crystal; symmetry; method; remark; result
Sc4SbS4; I4/m; SevenNet-0 (machine-learned potential); -; compression modulus 66 GPa
ordered Rb0.5K0.5O3; C2/m; r2SCAN; -; lowest q = 0 optical phonon frequency ν_opt (minus sign if imaginary) 45.50 cm^-1
CsInSe; Cmcm; r2SCAN; -; compression modulus 22 GPa
Nb6CN5; P-3m1; HSE06; -; theoretical band gap Eg 0.00 eV
strontium titanium oxide; R-3; PBEsol+DMFT; -; "maximum dynamically screened moment of a d shell in the paramagnetic state 0.053 μB; largest equal-time local magnetic moment of any d shell 1.165 μB"
ordered Zr0.5Ti0.5O; P321; LDA; doubtful: it includes the strain energy of another functional's geometry; excess enthalpy over a mechanical mixture of P-62m TiO and P-62m ZrO 46.77 meV atom⁻¹
RbYIn2I6; R3; SevenNet-0 (machine-learned potential); -; heat of formation -1.21 eV/atom
Ge3C; R-3m; PBEsol; -; density of states within about 0.2 eV of the Fermi energy 0.113 states/eV per atom
AuGaS2; R-3m; PBEsol on HSE06 bands + spin-orbit coupling; -; "orientation-averaged electron mobility at room temperature 286.0 cm²/Vs; μe,ab (300 K) 265.2 cm²/Vs; c-axis electron mobility at room temperature 327.7 cm²/Vs; μh (300 K, directional average) 50.73 cm²/Vs; hole mobility perpendicular to the c axis at room temperature 43.95 cm²/Vs; μh,c (300 K) 64.30 cm²/Vs"
Cd3SeTe2; I-4m2; PET-MAD-S 1.6+D3(BJ) (machine-learned potential); -; V/N 32.4 Å³ per atom
La2IrAg; P4/mmm; HSE06; -; "density of states within about 0.2 eV of the Fermi energy 0.595 states/eV per atom; average vF 6.584 10⁵ m/s; G_VRH 26.09 GPa; aggregate Young's modulus Y (VRH) 70.54 GPa; elastic stiffness constant C11 115.0 GPa; elastic stiffness constant C12 58.08 GPa"
Sr2MnSnO6; I4/m; r2SCAN+rVV10; -; V/N 12.0 Å³ per atom